First-principles data

## Al4P2AsSb (space group R3m)
GGA-PBE results
volume: 23.7 Å3/atom

## Nb4SiCN2 (space group I4/mmm)
r²SCAN results
volume: 12.4 Å3/atom

## ordered Hf0.6Zr0.4N (space group C2/m)
GGA-PBE results
volume: 11.9 Å3/atom

## HfZr2TiO8 (space group Pm), Cu substituting for Ti, 1 in 4
GGA-PBE results
ΔE_sub: 9.05 eV

## In2Ga4SeS5, isolated sheet
r²SCAN+D3(BJ)-ATM results
remark: doubtful
E_vac − E_CBM: 3.95 eV

## D023 zirconium trialuminide(100) slab (space group I4/mmm), 4.0 Å film
MS2 results
work function: 3.97 eV
observed: ZrAl3 (phase not stated): work function = 3.31 eV (1400 K, approximate)

## Sn2SSe3 (space group P2/m)
PBE+D3(BJ) results
theoretical largest energy gap near the Fermi level: 0.533 eV
theoretical highest occupied to lowest unoccupied eigenvalue gap: 0.533 eV

## ordered ZnS0.75Se0.25 (space group Pm)
r²SCAN results
theoretical largest energy gap near the Fermi level: 2.394 eV
theoretical highest occupied to lowest unoccupied eigenvalue gap: 2.394 eV

## TiAl4(001) slab (space group Immm), 7.0 Å film
LDA results
DOS near EF (about ±0.2 eV): 1.049 states/eV per atom

## Li2AgSn2 (space group I41/amd)
GGA-PBEsol results
DOS near EF (about ±0.2 eV): 0.244 states/eV per atom

## fcc ruthenium metal(311) slab, 13.5 Å film
GGA-PBE results
work function: 4.44 eV
observed: Ru (P63/mmc): work function = 4.5 eV

## Ru5Si3 (space group Pbam), neutral Va_Ru (next to 8 Ru and 6 Si), 32-atom cell, Si-rich
vdW-DF2 results
remark: doubtful: it includes the strain energy of another functional's geometry
defect formation energy: 0.67 eV

## InGaS2 (space group Pmn21)
GGA-PBEsol results
heat of formation: -0.57 eV/atom

## O'3-NaNiO2 (space group C2/m), (100) surface, 7.5 Å film
HSE03 results
remark: doubtful: this k-mesh is coarse for a metal
E_vac − E_VBM: 6.89 eV

## Ge2Si (space group Imma), neutral Si_Ge (next to 2 Ge and 2 Si), 30-atom cell, Ge-rich
PET-OMat-S (machine-learned potential) results
defect formation energy: -0.04 eV

## TiSnS3Se (space group P3m1)
LAK results
theoretical largest energy gap near the Fermi level: 0.293 eV
theoretical highest occupied to lowest unoccupied eigenvalue gap: 0.293 eV

## ordered Sn0.25Si0.75O2 (space group Immm)
mBJ results
electron effective mass m*: 0.39 mₑ

## ZrAgGe (space group I4/mmm)
GGA-PBE results
remark: doubtful: it includes the strain energy of another functional's geometry
heat of formation: -0.48 eV/atom

## hexagonal Ni3Sn(0001) slab, 10.5 Å film
GGA-PBE results
remark: doubtful
DOS near EF (about ±0.2 eV): 0.845 states/eV per atom

## ZrGeO4 (space group I41/a)
r²SCAN results
heat of formation: -2.85 eV/atom

## ordered Si0.5Ge0.5(001) slab (space group Pmma), 22.2 Å film, hydrogen-capped
LDA results
theoretical direct band gap: 0.583 eV

## Ga2AlN3 (space group P3m1)
SevenNet-0+D3(BJ) (machine-learned potential) results
heat of formation: -0.92 eV/atom

## PdCu5 (space group C2/m)
GGA-PBEsol results
DOS near EF (about ±0.2 eV): 0.310 states/eV per atom

## rock-salt HfN (space group Fm-3m)
r²SCAN+SOC results
DOS near EF (about ±0.4 eV): 0.283 states/eV per atom

## C15 HfW2, Na_Hf, 1 in 8
GGA-PBE results
remark: doubtful: it includes the strain energy of another functional's geometry
ΔE_sub: 4.62 eV

## In4GaAlAs6 (space group P1)
PBE+D3 results
theoretical highest occupied to lowest unoccupied eigenvalue gap: 0.176 eV

## BaIrAgIn2 (space group I4mm), Zn_Ag, 1 in 5
GGA-PBEsol results
DOS near EF (about ±0.4 eV): 0.607 states/eV per atom

## GaAlN2 (space group P3m1), Ge substituting for Al (site 2 of 3), 1 in 12
vdW-DF-C09 results
remark: doubtful: it includes the strain energy of another functional's geometry
ΔE_sub: 4.47 eV

## Y2TaNbO8 (space group C2), neutral H_i, 24-atom cell
r²SCAN results
maximum displacement of a host atom from its unrelaxed position: 0.274 Å

## CuPt-ordered In0.5Al0.5P(11-20) slab (space group R3m), 16.2 Å film
rVV10 results
remark: doubtful: it includes the strain energy of another functional's geometry
surface energy per unit area: 0.85 J/m²

## Hf8C3N5 (space group P-1), neutral Va_Hf (site 2 of 4), 32-atom cell
GGA-PBEsol results
DOS near EF (about ±0.4 eV): 0.278 states/eV per atom

## Ga3NAs2(100) slab (space group Imm2), 7.6 Å film
r²SCAN results
remark: doubtful: it includes the strain energy of another functional's geometry
surface energy per unit area: 0.61 J/m²